Simulation summary

Ba3Ge2B6O16 (P-1), (011) surface / r2SCAN / surface formation energy: 0.63 J/m²